Ba3LaO4 [C2/m] / r2SCAN+rVV10 / ρ_calc 6.49 g/cm3 / formation energy with respect to competing phases 10 meV/atom / cohesive energy (E_coh) 5.72 eV per atom / DOS at EF 0.22 per eV per atom
Cd3Mg2S4Te [No. 119] / AMSET (on r2SCAN's bands) / electron mobility in the photodiode 189.7 cm²/(V s) / mobility μp of holes in the photodiode material 23.4 cm²/(V s)
InLiSTe [No. 24] / r2SCAN+rVV10 / ρ_calc 4.31 g/cm3 / formation energy with respect to competing phases 26 meV/atom / cohesive energy (E_coh) 3.37 eV per atom
B2BaO7Sb2 [No. 155] / r2SCAN / G 36 GPa / elastic modulus (E) 94 GPa